Simulation summary

Q: What does DFT (LDA) give for S_N in C1 Hf1 N1 Zr1 [P3m1, No. 156] (1 in 9)?
A: The electronic DOS in a window of about ±0.4 eV centered on the Fermi energy is 0.314 states/eV per atom.

Task: estimate the DFT-PBE result for the (110) surface of MgZnSe2 [P4/mmm] (10.9 Å film) (remark: doubtful: the k-mesh, or the interpolation on it, may be too coarse).
Answer: work function φ 5.10 eV

Q: What does DFT-PBEsol give for a neutral Re-on-Ti antisite in Ti2ReB2 [P4/mbm] (30-atom cell)?
A: The electronic DOS in a window of about ±0.4 eV centered on the Fermi energy is 0.290 states/eV per atom.

Task: estimate the DFT-PBEsol result for the (010) face of Li2 O2 Pd1 [Immm, No. 71] (7.6 Å film).
Answer: valence band maximum below the vacuum level 4.16 eV

Task: estimate the DFT-PBE result for the (112̄0) face of Mo1 N2 Nb1 [P6₃/mmc, No. 194] (5.8 Å film).
Answer: average nearest-neighbour interatomic distance 2.088 Å, separation of the film's two opposite outermost atomic planes 4.108 Å and shortest interatomic distance 2.040 Å

Q: What does DFT-PBEsol give for the (112̄0) face of Cl6 Na3 Y1 [R3̄, No. 148] (14.1 Å film)?
A: The electron affinity (EA) is 2.47 eV.

Task: estimate the DFT (r2SCAN) result for neutral La_Al in Al2 I1 La2 [P6₃/mmc, No. 194] (30-atom cell).
Answer: mean outward displacement of first-shell atoms from the defect site -0.117 Å and largest atomic shift in the host crystal 0.470 Å

Task: estimate the DFT (r2SCAN) result for the (010) face of Ge2 Mo1 Ti1 [P6̄m2, No. 187] (9.1 Å film) (remark: doubtful: it includes the strain energy of another functional's geometry).
Answer: γ_surf 1.68 J/m2

Q: What does DFT (LDA) give for the (112̄0) face of Al1 Ga1 O3 [R3c, No. 161] (9.8 Å film)?
A: The electron affinity (EA) is 5.15 eV.

Task: estimate the hybrid DFT (HSE06) result for neutral V_S in a sheet of Ga6 S2 Se1 Te3 (36-atom cell) (remark: doubtful).
Answer: electron affinity (EA) 4.57 eV

Q: What does DFT (r2SCAN) give for Si4 Ti1 Zr1 [Amm2, No. 38]?
A: The electronic DOS in a window of about ±0.2 eV centered on the Fermi energy is 0.208 states/eV per atom.

Task: estimate the DFT-PBEsol result for the (001) face of Ag1 As1 Fe1 [P4/nmm, No. 129] (12.0 Å film) (remark: doubtful).
Answer: γ_surf 0.87 J/m2

Task: estimate the PET-OMAD-S (machine-learned potential) result for the (112̄0) face of Ag1 Al1 [R3̄m, No. 166] (5.8 Å film).
Answer: γ_surf 1.13 J/m2

Task: estimate the rev-vdW-DF2 result for B2 YRh [Pm3̄m, No. 221].
Answer: electronic DOS in a window of about ±0.2 eV centered on the Fermi energy 0.525 states/eV per atom

Q: What does DFT (r2SCAN) give for neutral Si_Ge in Ge1 O4 Si1 [C222₁, No. 20] (24-atom cell)?
A: The theoretical widest band gap in the vicinity of the Fermi level is 5.332 eV and the theoretical energy of the lowest unoccupied state relative to the highest occupied state is 5.332 eV.

Task: estimate the DFT-PBE result for a neutral Ag vacancy in AgTa2Sb3 [P-4m2] (24-atom cell).
Answer: electronic DOS in a window of about ±0.4 eV centered on the Fermi energy 0.554 states/eV per atom